DFT results

| crystal | symmetry | case | method | volume [A^3/atom] |
|---|---|---|---|---|
| MoS$_{1.273}$Te$_{0.727}$ | R3m, #160 | random alloy | r2SCAN+rVV10 | 21.6 |
| LiNb0.375Ta0.625O3 | R3c | random alloy | r²SCAN | 10.5 |